Cd1 Ga1 In1 O4 (Cm, No. 8), silver atom occupying a cadmium lattice site (Ag_Cd), substitution level 1/4 by PBEsol+U → net μ_spin per cell 0.938 μ_B, maximum spin magnetic moment on a single atom 0.379 μ_B